Q: What does DFT-HSE06 give for half-Heusler GeHfPt (+3.6% uniaxial strain along [001])?
A: The lowest optical phonon frequency at Γ (imaginary shown as negative) is 161.2 cm-1.

Task: estimate the HSE12s result for cubic AlCu2Ir in F-43m.
Answer: lowest optical phonon frequency at Γ (imaginary shown as negative) 144.4 cm-1

Q: What does DFT-PBEsol give for monoclinic BiF8Na5 in C2/m (remark: doubtful: it relaxed to a cell whose proportions differ from the given one's by over 8%)?
A: The lowest optical phonon frequency at Γ (imaginary shown as negative) is 43.74 cm-1, the ⟨ε_∞⟩ is 2.052 and the n_∞ (orientational average) is 1.432.

Q: What does HISS give for PbGeP2 in I-42d?
A: The lowest optical phonon frequency at Γ (imaginary shown as negative) is 48.96 cm-1.

Task: estimate the DFT-r2SCAN result for HfMn3CuZn in R3m.
Answer: lowest optical phonon frequency at Γ (imaginary shown as negative) 124.0 cm-1

Q: What does rev-vdW-DF2 give for Pb4PtS4Se in R-3m?
A: The lowest optical phonon frequency at Γ (imaginary shown as negative) is 31.04 cm-1.

Q: What does DFT-HSE06 give for tetragonal dimanganese boride in I4/mcm (at 8 GPa)?
A: The lowest optical phonon frequency at Γ (imaginary shown as negative) is -49.98 cm-1.

Task: estimate the DFT-PBEsol result for tetragonal AlMg2NaS4 in I-42m (+1.2% biaxial strain in the (100) plane).
Answer: lowest optical phonon frequency at Γ (imaginary shown as negative) 106.5 cm-1, ⟨ε_∞⟩ 4.119 and n_∞ (orientational average) 2.030